Simulation summary

- (110)-oriented cubic ScCoTe surface [F-43m, #216], film 8.6 angstroms in thickness: PBE CBM depth below vacuum 3.40 eV
- WGeSi [Cmmm], (100) surface, 4.7 Å film: PBE avg. NN distance r<sub>NN</sub> 2.610 angstrom, z<sub>max</sub> − z<sub>min</sub> of the slab's atomic positions 3.434 angstrom, minimum nearest-neighbour distance 2.531 angstrom
- monoclinic GeSiN<sub>2</sub>O [Cm, #8], V<sub>O</sub><sup>×</sup> (next to 2 Ge), cell size N<sub>atoms</sub> = 30: LDA theoretical largest energy gap near the Fermi level 2.733 eV, theoretical E<sub>gap</sub> (HOMO-LUMO) 2.733 eV
- trigonal PbSiC<sub>2</sub> [P3m1, #156]: HSE06 theoretical minimum vertical band gap 1.454 eV
- HfSnSeS3, sheet: PBE workfunction 6.52 eV
- In2Al3P4As [Imm2], (100) surface, 6.0 Å film: PBE CBM depth below vacuum 5.02 eV
- orthorhombic FeCoB<sub>2</sub> [Pmn2<sub>1</sub>, #31]: PBE formation energy -0.36 eV per atom
- AlB2-type ZrB2 [P6/mmm], (11-20) surface, 9.4 Å film: WC (remark: doubtful: the k-mesh, or the interpolation on it, may be too coarse) density of states within about 0.2 eV of the Fermi energy 0.433 states/eV per atom
- MgTiCo6C2 [P4/mmm], neutral Ti-on-Co antisite (site 1 of 3), 40-atom cell: PBEsol average outward displacement of the defect's nearest neighbors 0.075 angstrom, maximum host-atom displacement Δr<sub>max</sub> 0.087 angstrom
- (11-20)-oriented trigonal Ga<sub>2</sub>AlP<sub>2</sub>Sb surface [P3m1, #156], film 8.0 angstroms in thickness: PBE (remark: doubtful: it includes the strain energy of another functional's geometry) specific surface energy 0.52 J m⁻²
- rhombohedral ScAlSb<sub>2</sub> [R3m, #160], Zr<sub>Sc</sub>, 1/7 substitution: r2SCAN (remark: doubtful) M<sub>tot</sub> per cell 0.250 μ_B, maximum local spin moment 0.066 μ_B
- (010)-oriented orthorhombic NbW<sub>2</sub>Mo surface [Imm2, #44], film 6.8 angstroms in thickness: rev-vdW-DF2 density of states within about 0.2 eV of the Fermi energy 0.996 states/eV per atom